monoclinic Cu₂ZnGeS₃Te in Cm, No. 8, +4.5% shear deformation between [001] and [010] / SevenNet-l3i5+D3(BJ) (machine-learned potential) (remark: without LO-TO splitting) / top optical phonon 337 cm-1
Cd$_{2}$Mn$_{3}$SSe$_{4}$ in #160 / MACE-MPA-0 (machine-learned potential) (remark: not the ground state; without LO-TO splitting) / top optical phonon 274 cm-1
Sr2Mg3O5 in Immm, +1.6% uniaxial strain along [001], other dimensions held / SevenNet-l3i5+D3(BJ) (machine-learned potential) (remark: without LO-TO splitting) / top optical phonon 558 cm-1
MgLaY in #107, +1.12% [110]/[001] shear strain / r2SCAN meta-GGA (remark: without LO-TO splitting) / top optical phonon 221 cm-1
gallium(II) sulfide (GaS) in #42 / HSE06+D3 (remark: without LO-TO splitting) / top optical phonon 370 cm-1; vs experiment: GaS (β, P63/mmc): highest zone-centre phonon 360.6 cm⁻¹ (single crystal, 298 K, A1g, highest Raman-active mode, Raman scattering)
Cd$_{3}$Zn$_{4}$Se$_{7}$ in #160 / r2SCAN meta-GGA (remark: without LO-TO splitting) / top optical phonon 239 cm-1
HfSnPtSe$_{6}$ in #146, ε$_{biax}$ = +2.4% in the (0001) plane, all other strains zero / r²SCAN+D3(BJ) (remark: without LO-TO splitting) / top optical phonon 220 cm-1
HgZn3S2Te2 in R3m / DFT (PBEsol) (remark: without LO-TO splitting) / top optical phonon 320 cm-1
RbBrF in #139, in the RbIF lattice / PET-MAD-S 1.6 (machine-learned potential) (remark: without LO-TO splitting) / top optical phonon 251 cm-1
ScTaTi$_{2}$P$_{2}$ in #107 / PET-MAD-S 1.6 (machine-learned potential) (remark: without LO-TO splitting) / top optical phonon 392 cm-1
InAl$_{5}$AsSb$_{5}$ in #156, pressure: 6 GPa / r2SCAN meta-GGA (remark: without LO-TO splitting) / top optical phonon 396 cm-1
Si3C in Imm2, -4.5% biaxial strain in the (001) plane / GFN1-xTB (tight binding) (remark: without LO-TO splitting) / top optical phonon 651 cm-1
PbLaS$_{2}$F in #129, in the BaLaS$_{2}$F lattice / PET-MAD-S 1.6 (machine-learned potential) (remark: without LO-TO splitting) / top optical phonon 348 cm-1
Rb$_{2}$HfIBr$_{5}$ in #107 / r2SCAN meta-GGA (remark: without LO-TO splitting) / top optical phonon 200 cm-1
Gd2B in R-3m / PET-OMat-S (machine-learned potential) (remark: without LO-TO splitting) / top optical phonon 382 cm-1
LaPt2Al2 in P4/mmm, on the lattice of LaPt2Zn2 / HSE06 hybrid DFT (remark: without LO-TO splitting) / top optical phonon 359 cm-1